Simulation summary

C2 P1 Se1 Ti4 (P-6m2), (11-20) slab, 4.8 Å film / r²SCAN / surface energy 2.20 J/m2